Calculated properties

| Compound | Symmetry | Method | Phonon-limited electron mean free path at 300 K [nm] | Phonon-limited electrical resistivity at 300 K [μΩ-cm] |
|---|---|---|---|---|
| perovskite calcium ferrate(IV) | Pnma, no. 62 | phonons alone in PBEsol, with the spins held in order, at 300 K | 5.0 | 32.78 |